Calculated properties

Calculations on Sr₄BiSbO (I4mm) with r2SCAN+rVV10 yield a bandgap pressure coefficient α_P of -46.7 meV/GPa, a calculated ∂E_g/∂(ln V) of 1.91 eV, a calculated volume deformation potential of the minimum direct band gap of 1.57 eV and a bulk modulus under hydrostatic loading of 40.9 GPa.
Calculations on Li2Al2Si3O10·2H2O (Fdd2) with r²SCAN yield a bandgap pressure coefficient α_P of 104 meV/GPa, a calculated ∂E_g/∂(ln V) of -4.40 eV, a calculated volume deformation potential of the minimum direct band gap of -4.40 eV and a bulk modulus under hydrostatic loading of 42.3 GPa.
Calculations on Ca2[B3O3(OH)6](OH)·3H2O (P-1) with r²SCAN yield a bandgap pressure coefficient α_P of 136 meV/GPa, a calculated ∂E_g/∂(ln V) of -7.10 eV, a calculated volume deformation potential of the minimum direct band gap of -7.36 eV and a bulk modulus under hydrostatic loading of 52.1 GPa.
With r²SCAN, we obtain for Dy₂S₃ (Pnma) (remark: 4f levels left out) a bandgap pressure coefficient α_P of -39.9 meV/GPa, a calculated ∂E_g/∂(ln V) of 3.40 eV, a calculated volume deformation potential of the minimum direct band gap of 3.40 eV and a bulk modulus under hydrostatic loading of 85.4 GPa.
With r2SCAN+rVV10, we obtain for Ba₅P₄ (Pnma) a bandgap pressure coefficient α_P of 7.1 meV/GPa, a calculated ∂E_g/∂(ln V) of -0.26 eV and a bulk modulus under hydrostatic loading of 36.9 GPa.
Calculations on Ga₂SeO₆ (P4₂/mnm) with r²SCAN yield a bandgap pressure coefficient α_P of 45.1 meV/GPa, a calculated ∂E_g/∂(ln V) of -9.56 eV, a calculated volume deformation potential of the minimum direct band gap of -9.56 eV and a bulk modulus under hydrostatic loading of 212 GPa.
Calculations on RbK2TbV2O8 (P-3m1) with r²SCAN (remark: 4f levels left out) yield a bandgap pressure coefficient α_P of 6.9 meV/GPa, a calculated ∂E_g/∂(ln V) of -0.34 eV, a calculated volume deformation potential of the minimum direct band gap of -0.33 eV and a bulk modulus under hydrostatic loading of 49.3 GPa.
Calculations on C₁₂H₁₂DyNaO₁₂ (C222₁) with r2SCAN+rVV10 (remark: 4f levels left out) yield a bandgap pressure coefficient α_P of -104 meV/GPa, a calculated ∂E_g/∂(ln V) of 3.85 eV, a calculated volume deformation potential of the minimum direct band gap of 3.85 eV and a bulk modulus under hydrostatic loading of 37.0 GPa.